Computed values

DFT (r2SCAN) gives diffusion of Ga along the Σ9 (221)[1-10] symmetric tilt grain boundary of fcc Al (remark: this method missed its lab check) a migration barrier of the pair of substitutional Ga and a vacancy on Al sites (along [1-10]) of 0.40 eV, a migration barrier of the pair of substitutional Ga and a vacancy on Al sites (along [11-4]) of 0.48 eV, a migration barrier of the Ga interstitial or interstitialcy (along [1-10]) of 0.45 eV and a migration barrier of the Ga interstitial or interstitialcy (along [11-4]) of 0.78 eV.